DFT results

PBEsol + non-self-consistent spin-orbit coupling on rescaled r2SCAN geometries gives an isolated [0001] wire in vacuum, 0.98 nm in diameter, of hexagonal Al3Ir [P6_3/mmc, #194] (wire stoichiometry Al28Ir10, 38 atoms in the 1D unit cell) (remark: partly reconstructed from the ideal cut; run without spin, though it may be magnetic) a g(EF), electronic density of states per atom at the Fermi level of 0.537 states/(eV atom).

LDA on PBEsol geometries gives randomly distributed substitutional C on Ru sites in cubic ruthenium monosilicide (RuSi) [Pm-3m, #221] (Ru-site fraction 12%, overall site fraction 6.1/100) (remark: the lattice partly rebuilt itself on relaxing) a g(EF), electronic density of states per atom at the Fermi level of 0.23 states/(eV atom).

LDA on PBEsol geometries gives randomly placed W atoms on Ni sites in NiSi [Pnma] (6.2 per 100 lattice sites, or 12% of the Ni sites) (remark: a cell changed shape, which a film might not allow) a g(EF), electronic density of states per atom at the Fermi level of 0.34 states/(eV atom).

LDA on PBEsol geometries gives randomly distributed substitutional S on Al sites in cubic nickel monoaluminide (NiAl) [Pm-3m, #221] (Al-site fraction 24%, overall site fraction 11.8/100) (remark: the lattice partly rebuilt itself on relaxing; not fully relaxed) a g(EF), electronic density of states per atom at the Fermi level of 0.37 states/(eV atom).

PBEsol on rescaled r2SCAN geometries predicts that a freestanding 0.75 nm thick membrane with (100) surface orientation, made of cubic OsAl [Pm-3m, #221] (5-layer slab, Al-terminated on both sides) has a g(EF), electronic density of states per atom at the Fermi level of 0.255 states/(eV atom).

PBEsol on rescaled r2SCAN geometries predicts that a freestanding 1.84 nm thick membrane with (10-10) surface orientation, made of trigonal Cu2Al3 [P-3m1, #164] (16-layer slab, Al-terminated on both sides) has a g(EF), electronic density of states per atom at the Fermi level of 0.359 states/(eV atom).